r²SCAN+rVV10 predicts that (1,3-cyclohexadiene)(methylcyclopentadienyl)iridium adsorbed on bare Cu(111) (not dissociated, surface concentration 0.67E14 cm-2) (remark: partly dissociated, with a bond stretched by over 18%) has a surface deformation energy of 0.22 eV, an adsorbate distortion energy of 3.96 eV, an adsorbate-slab interaction energy, excluding deformation energies of -5.42 eV and a ΔEc,nl on adsorption (nonlocal dispersion term) of -1.06 eV. r²SCAN+rVV10 gives Ti(0001) with adsorbed BF3 and no other surface species or termination layer (not dissociated, surface concentration 0.84E14 cm-2) (remark: the slab's magnetism is unchecked; the slab's magnetism is probably much exaggerated; at best metastable, as a reacted form is lower in r2SCAN+rVV10) a surface deformation energy of 0.21 eV, an adsorbate distortion energy of 1.94 eV, an adsorbate-slab interaction energy, excluding deformation energies of -3.67 eV, a ΔEc,nl on adsorption (nonlocal dispersion term) of -0.22 eV, an adsorption-induced change in zero-point energy of -0.01 eV and a largest harmonic wavenumber of the adsorbed species of 984 1/cm. r²SCAN+rVV10 gives Ti(NMe2)4 adsorbed on bare rutile SnO2(110) (not dissociated, surface concentration 0.78E14 cm-2) (remark: at best metastable, as a reacted form is lower in r2SCAN+rVV10) a surface deformation energy of 1.09 eV, an adsorbate distortion energy of 1.86 eV, an adsorbate-slab interaction energy, excluding deformation energies of -5.59 eV and a ΔEc,nl on adsorption (nonlocal dispersion term) of -1.07 eV. r²SCAN+rVV10 gives WCl5 on GaN(0001), top Ga atoms three-quarters NH2-terminated and one-quarter NH3-terminated (not dissociated, surface concentration 0.95E14 cm-2) (remark: the slab has an unscreened polarization field; a bond of the surface opens) a surface deformation energy of 3.12 eV, an adsorbate distortion energy of 2.02 eV, an adsorbate-slab interaction energy, excluding deformation energies of -6.14 eV, a ΔEc,nl on adsorption (nonlocal dispersion term) of -0.57 eV, an adsorption-induced change in zero-point energy of 0.03 eV and a largest harmonic wavenumber of the adsorbed species of 362 1/cm. r²SCAN+rVV10 predicts that Hf(NMe2)4 adsorbed on bare zinc-blende ZnS(110) (not dissociated, surface concentration 0.82E14 cm-2) has a surface deformation energy of 0.87 eV, an adsorbate distortion energy of 1.15 eV, an adsorbate-slab interaction energy, excluding deformation energies of -4.01 eV and a ΔEc,nl on adsorption (nonlocal dispersion term) of -0.84 eV.